At the transition-state theory on optB88-vdW//r2SCAN+rVV10 level, the reaction C2F3O2* → C2F3O* + O* at a full inhibitor layer of CF3COOH (bound by CF3COOH → C2O2F3* + ½ H2; 6.1 per nm²) on bare Cu(111) (1.48 nm² cell) (remark: r2SCAN+rVV10 missed its lab check on layers' densities and losses; other bonds change too) shows a base-10 logarithm of the forward rate constant in s⁻¹ at 250 °C of -8.8.

According to HSE06-D3(BJ)//r2SCAN+rVV10, the reaction O-H* + Ru(EtCp)2 → O-Ru(EtCp)* + EtCpH (Ru(EtCp)2 = bis(ethylcyclopentadienyl)ruthenium) at a full inhibitor layer of ethanol (bound by EtOH + OH* → C2H5O* + H2O; 4.7 per nm²), less one molecule per cell, on amorphous Ta2O5 with 4.7×10¹⁴ OH/cm² (1.27 nm² cell) (remark: not checked against measurements; one patch of a glass that a learned potential made; the slab has a lower form) has an energy of the adsorbed products relative to the separated reactants of 0.77 eV and a ΔE, separated reactants → separated products of 1.30 eV.

At the DFT-r2SCAN level, Hf on Sn's site in rutile SnO2 (P42/mnm) shows a Q_Bader(Hf), q = 0 of 2.77 e.

At the LAK on r2SCAN geometries level, 4H-SiC:In (P63mc, [In] = 3.0×10²¹ cm⁻³, 6.25% of Si sites) (periodic array of neutral dopants, site beside 4 C (hexagonal), at the undoped r2SCAN lattice, site symmetry 3m, no spin-orbit coupling) (remark: not checked against measurements; another form is close in energy, and other methods may prefer it; its carriers are neither clearly free nor bound) shows a M_tot per dopant of 0.61 μB, an In magnetic moment of 0.09 μB and a spin moment on the atoms adjacent to In of 0.32 μB.

According to ωB97M-V/C-PCM//B3LYP-D4, the aqueous oxidation of the Si-H bond of Si(SiH3)2F-H (a cluster model of silicon) by H2O2 with HF (3 further explicit waters, etchant at 1 mol/L, its parts already together, one-step oxidation) (remark: this method missed its lab check) has a reactant-complex free energy at 25 °C, referenced to the free reactants of 23.5 kJ/mol, a GTS − ΣG(isolated reactants) (25 °C, Si-O and H-O formed, Si-H and O-O cleaved, 4 H transferred) of 109.3 kJ/mol and a relative Gibbs energy of the post-reaction complex (25 °C, separated reactants as zero) of -423.3 kJ/mol.

At the HSE06 (partly with r2SCAN force constants) + T-matrix and Boltzmann transport level, substitutional Co in diamond cubic Si (No. 227) (charge +1, no free-carrier scattering, 1e20 defects/cm³) (remark: the same calculation in r2SCAN missed its lab check on dopants that give free carriers; from a small supercell, whose images affect the defect strongly) shows a phonon thermal conductivity at 200 K of 144 W m⁻¹ K⁻¹, a phonon thermal conductivity at 400 K of 72.8 W m⁻¹ K⁻¹ and a phonon thermal conductivity at 600 K of 50.2 W m⁻¹ K⁻¹.

According to HSE06 on r2SCAN geometries, an O atom (neighbours Zn at 1.89 Å (which has 4 O), Ga at 2.03 Å (5 O), Ga at 2.29 Å (5 O); H at 0.995 Å; 1.0 Å from the defect) at interstitial H (charge 0; as a hydroxyl; nearest metals Ga at 2.1 Å, Ga at 2.4 Å, Zn at 2.4 Å, Ga at 2.6 Å and Ga at 3.3 Å) in amorphous In-Ga-Zn oxide (In:Ga:Zn = 1:4:1) (remark: not checked against measurements; a learned potential made the glass; it may ionize in a larger cell; this form is never the stable one in HSE06) has an isotropic component of the ¹⁷O hyperfine tensor of -80.0 MHz, a principal ¹⁷O HFCC (smallest in magnitude) of -68.0 MHz, a ¹⁷O hyperfine tensor eigenvalue of second-largest magnitude of -68.0 MHz and a ¹⁷O hyperfine coupling Azz (largest-magnitude principal value) of -106 MHz.

At the DFT-r2SCAN level, Si3N4 (P63/m) (β-Si3N4-type structure, in tension along [0001], other stresses relaxed) shows a lateral strain ε_lat parallel to [2-1-10] at 26.9% axial extension of -7.4 %.

At the rev-vdW-DF2 level, Al(C2H5)2I adsorbed on the Al-terminated Al3Ti(110) surface (remark: some starts fell apart, so it may be short-lived) shows a ΔZPE of adsorption of -0.01 eV, a Bader charge on the adsorbate (net) of -0.61 e, an adsorption-induced work function shift Δφ for a surface area of 1.4 nm² per adsorbate of 0.24 eV and a largest harmonic frequency of the adsorbed species of 2997 cm⁻¹.

At the DFT-r2SCAN level, an O atom (bonded to 3 In and 1 Zn; 3.21 Å from the defect) at an O vacancy holding one H (charge +1; as H on metal; the missing O was bonded to 3 In and 1 Zn; nearest metals Zn at 1.9 Å, In at 2.2 Å, In at 2.4 Å, In at 2.6 Å and In at 3.5 Å) in In-Ga-Zn oxide (amorphous, 2:1:1 metal atomic ratio) (remark: not checked against measurements; a learned potential made the glass; without the cell's charged background, about 0.2 eV higher per unit of positive charge; with the core hole its sign may differ) shows an initial-state O 1s core-level binding energy shift relative to the O average in the defect-free film of 0.02 eV and a defect-induced initial-state shift in the O 1s binding energy of the same atom of 0.10 eV.

According to DFT-PBEsol, the (101) twin domain boundary in β-Ga2O3 (remark: from thin grains and few k-points, so it can be tenths of an eV off) has an EHO − E_VBM(bulk) of 0.04 eV and a lowest unoccupied state relative to the bulk CB minimum of -0.05 eV.

At the ωB97M-V/SMD//B3LYP-D4 level, the SiF3-H + CH3CO3H reaction (Si–H oxidation, aqueous) (3 further explicit waters, etchant at 1 mol/L, multistep oxidation) (remark: this method missed its lab check; B3LYP-D4 and ωB97M-V disagree, so the saddle may be misplaced; probably too high, as this functional overestimates saddles with a long O-O bond) shows an activation free energy at 25 °C (largest rise from the reactants or any earlier minimum) of 74.2 kJ/mol, a log10 of the Eyring rate constant per bond (s⁻¹) at 25 °C and 1 M etchant of -0.2 and an Eyring log(k2/M⁻¹ s⁻¹) per bond at 25 °C and infinite dilution of -0.2.

At the PBE0-D3(BJ) on r2SCAN+rVV10 geometries level, the reaction Al-O + NH3 → Al-NH2 + H-O of one molecule with one Al-O bond in amorphous Al2O3 (at one 1.82 Å bond picked as typical, with the attacked Al bonded to 5 O, and the leaving O to 3 Al at angles of 118° and 132° to the bond) (remark: barely checked against measurements; a learned potential made the glass; other bonds change too; probably about 0.2 eV too low, to judge by coupled cluster on molecules; the search is unsure in glasses with a metal; includes the molecule's move from another atom, where it may react more easily; the attacked bond doesn't fully break) shows an activation energy relative to the molecule's lowest-energy state next to the bond of 0.78 eV.

At the DFT-HSE06 level, Y on Hf's site near the interface of monoclinic HfO2(001) on amorphous SiO2 (0.9 Å into the monoclinic HfO2 from interface 2, at a site bonded to 7 O) (remark: one site in one model) shows a spin-only total magnetic moment of the supercell, charge state -1 of 0.00 μB, a length of the shortest bond formed by the Y atom, with O, charge state -1 of 2.057 Å and an IAO charge of the Y atom, charge state -1 of 1.32 e.

According to DFT-PBEsol, the Cl interstitial in RhSi (No. 198) (remark: not checked against measurements; a host atom left its site as it relaxed; may not be converged with the cell's size) has a formation energy relative to the most stable Cl site in the extreme Rh-rich limit, where a native defect has zero formation energy of 5.05 eV, a formation energy relative to the most stable Cl site in the extreme Si-rich limit, where a native defect has zero formation energy of 3.82 eV and a ΔEf relative to the most stable Cl site (midpoint chemical potentials) of 3.89 eV.

According to CCSD(T)//ωB97X-D3(BJ), the gas-phase dissociative ionization e⁻ + AlMe(SiMe3) → AlMe + SiMe3⁺ + 2 e⁻ (remark: not checked against measurements) has a thermochemical reaction threshold ΔE(0 K) of 7.64 eV.

According to optB86b-vdW on r2SCAN geometries, vacancy-assisted Ti migration in W2N (No. 141) (on W's site, paired with a vacancy of W) (remark: not checked against measurements; may be off by 1 eV or more, as the host rearranges round the W vacancy; the host's order may not be its lowest; activation energies built on it missed their lab check) has an activation energy for migration in three dimensions of 6.39 eV and a peak energy of the highest impurity–vacancy exchange step, measured from the most strongly bound impurity–vacancy pair of 6.39 eV.

According to DFT-HSE06, a C-for-O substitution neighboring the F interstitial in m-HfO2 (charge 0, spin 1/2, on the O site with 3 Hf at a mean 2.08 Å, about C1 symmetry, nucleus: O with 1 C at 1.44 Å and 3 Hf at 2.11 to 2.21 Å, 1.44 Å from the atom with the most spin) (remark: a lower, rearranged state exists) has a ¹⁷O HFC principal value Aii (lowest in magnitude) of 1.92 MHz, a ¹⁷O A-tensor eigenvalue of intermediate magnitude of 3.22 MHz, a ¹⁷O A-tensor eigenvalue of largest magnitude of -51.3 MHz and a core spin-polarisation contribution to A_iso(¹⁷O) of 14.1 MHz.

At the DFT-r2SCAN level, a P-for-Si substitution neighboring the O vacancy in alpha-quartz SiO2 (No. 154) (charge -1) shows a q_Bader(O) for one atom 3.7 Å from the defect center of -1.61 e, a q_Bader(O) for one atom 3.9 Å from the defect center of -1.63 e, a q_Bader(Si) for one atom 4.4 Å from the defect center of 3.21 e and a q_Bader(O) for one atom 4.8 Å from the defect center of -1.62 e.

At the PBEsol ΔSCF on r2SCAN+rVV10 geometries level, a surface Co atom (bonded to 9 Co, and to Cl of the adsorbate; 0.1 Å above the adsorbate-free surface's top heavy atom; one of 6 alike) beside reacted MoCl5 (split into Cl4Mo (on Co) and Cl (on Co)) on uncovered (0001) face of cobalt (coverage 1.19 per nm²) (remark: its lab check passed, but had no case like this; other products may be lower; about the mean of a spin-split line) shows a ΔBE(Co 2p3/2) vs. the substrate peak of -0.24 eV.

At the PBEsol ΔSCF on r2SCAN+rVV10 geometries level, a C atom (bonded to 3 H and C; one of 6 alike) of intact adsorbed SiH2(NHtBu)2 on bare CoSi2(111), ending in a Si-Co-Si trilayer (coverage 0.91 per nm²) (remark: its lab check passed, but had no case like this; at best metastable, as a reacted form is lower) shows a C 1s binding energy (referenced to the Fermi level, calibrated to one measured line) of 284.44 eV.

According to PBE0-D3(BJ)//ωB97X-D3(BJ), H⁻ formation from gaseous CHBrI by electron-induced ion-pair dissociation, leaving CBrI⁺ (remark: not checked against measurements) has a thermochemical reaction threshold ΔE(0 K) of 11.60 eV.

At the rev-vdW-DF2 level, N penetration into Rh(111) (the most weakly bound atom of an adsorbed layer of 5.3 N atoms/nm² (3 per cell), with the others left on the surface, from its most stable site up to 2.15 Å deep to that 2.15 to 4.3 Å deep) (remark: not checked against measurements) shows an Ea (overall, without ZPE) of 2.11 eV, a zero-point energy (ZPE) contribution to the activation barrier of -0.02 eV and a frequency prefactor evaluated at 300 °C of 8e+12 s⁻¹.

At the DFT-PBEsol level, In-doped, O-deficient tetragonal ZrO2 (P42/nmc) with In on 6.25% of cation sites and compensating vacancies on 1.56% of O sites (clamped to the polar phase's (111) plane at -2% biaxial strain, in its own lowest orientation, one quasi-random Zr30In2O63 cell) (remark: not checked against measurements) shows a mean electronic dielectric constant of 5.49.

According to r2SCAN-D4/SMD//B3LYP-D4, the aqueous-phase Si-Si bond-breaking reaction of HF2⁻ with SiH2-SiH2 in cyclic SiH2(SiH2)3 (a model compound for amorphous Si) (3 further explicit waters, etchant at 1 mol/L, associative path) (remark: this method missed its lab check) has a reactant-complex free energy at 25 °C, referenced to the free reactants of 22.6 kJ/mol, a free energy of the Si–F bond-forming transition state TS1 relative to the isolated reactants at 25 °C of 52.9 kJ/mol, a ΔG of the first intermediate (adduct) vs. separated reactants at 25 °C of 44.3 kJ/mol, a Gibbs free energy of TS2 (Si–Si bond cleavage) relative to the separated reactants at 25 °C of 58.2 kJ/mol, a ΔG(IM2) relative to isolated reactants (bond cleaved, new group on central atom, T = 25 °C) of 39.6 kJ/mol and a relative Gibbs energy of the post-reaction complex (25 °C, separated reactants as zero) of -104.6 kJ/mol.

At the harmonic transition-state theory on optB88-vdW//rev-vdW-DF2 level, the reaction N(CH3)2* → CH3NCH2* + H* on Si/Ti-terminated C54-TiSi2(131) (axes a < b < c) (remark: the same calculation in rev-vdW-DF2 missed its lab check on barriers) shows a log10 of the forward rate constant in s⁻¹ at 200 °C of 0.1, a log10 of the forward rate constant in s⁻¹ at 300 °C of 2.1, a log10 of the forward rate constant in s⁻¹ at 400 °C of 3.4 and a log10 of the reverse rate constant in s⁻¹ at 300 °C, per site at unit coverages of 3.5.

According to r2SCAN-D4/SMD//B3LYP-D4, the aqueous oxidation of the Si-Si bond of Si(SiH3)(SnH3)(OH)-SiH3 (a cluster model of SiGeSn) by peracetic acid (3 further explicit waters, etchant at 1 mol/L, multistep oxidation) (remark: this method missed its lab check) has an activation free energy at 25 °C (largest rise from the reactants or any earlier minimum) of 56.8 kJ/mol and a log10 of the Eyring rate constant per bond (s⁻¹) at 25 °C and 1 M etchant of 2.8.

According to ωB97M-V//ωB97X-D3(BJ), gaseous SnH(NH2)2 (name: diamidohydridotin) (remark: not checked against measurements) has a VIE of 7.56 eV, an adiabatic ionization energy of 6.61 eV, a vertical first electron affinity of 1.12 eV, an AEA of 1.87 eV and a vertical photodetachment energy of the anion of 2.60 eV.

According to a mean-field microkinetic model on optB88-vdW//rev-vdW-DF2 (worse than guessing on published processes), thermal atomic layer deposition of CoSi from CoH(PF3)4 followed by SiH3N(CH3)2 on the mixed Co/Si-terminated CoSi(100) surface (doses: 10 Pa for 2 s then 100 Pa for 10 s, with 5 s purges) (remark: this model missed its lab check; growth from the precursor alone may be false; saturation is unsure, as dense layers rebuild the surface; no growth of CoSi, with solid C favoured; that may be false, as this functional puts deposition too far uphill) has a net Co growth per cycle at 100 °C of 0.00 atoms/nm², a net Si growth per cycle at 100 °C of 0.00 atoms/nm², a net Co growth per cycle at 200 °C of 0.00 atoms/nm², a net Si growth per cycle at 200 °C of 0.00 atoms/nm², a net Co growth per cycle at 400 °C of 0.00 atoms/nm² and a net Si growth per cycle at 400 °C of 0.00 atoms/nm².

At the LDA on r2SCAN geometries level, shear displacement of 1/3[2-1-10] across the (0001) slip plane in SiC (No. 186) (4H polytype, in the shuffle set, with 2×10²⁰ free holes per cm³) (remark: not checked against measurements) shows an unstable stacking energy, atoms relaxed only perpendicular to the fault plane of 3985 mJ/m².

At the DFT-r2SCAN level, O_i in a-InGaZnO4 (charge -1, with O bonded to Ga at 1.92 Å, In at 2.36 Å, In at 2.36 Å) (remark: a learned potential made the glass) shows a Bader charge q_Bader of that O of -1.07 e.

At the LC-ωPBE-D3(BJ)/SMD//B3LYP-D4 level, the aqueous cleavage of the Si-N bond of SiF3-NH2 (a cluster model of silicon nitride) by HF with H3O⁺ (3 further explicit waters, etchant at 1 mol/L, its parts already together, associative path) (remark: this method missed its lab check) shows a reactant-complex free energy at 25 °C, referenced to the free reactants of 40.2 kJ/mol, a ΔG‡(TS1) relative to separated reactants (Si–F formation + 2 H transfers, 25 °C) of 43.7 kJ/mol, a ΔG of the first intermediate (adduct) vs. separated reactants at 25 °C of -51.6 kJ/mol, a ΔG‡(TS2) with respect to the separated reactants for Si–O bond formation at 25 °C of -47.5 kJ/mol, a Gibbs free energy of the second intermediate (adduct) relative to the separated reactants at 25 °C of -69.3 kJ/mol and a TS3 free energy relative to infinitely separated reactants (Si–N scission with 2 H transfers, T = 25 °C) of 11.6 kJ/mol.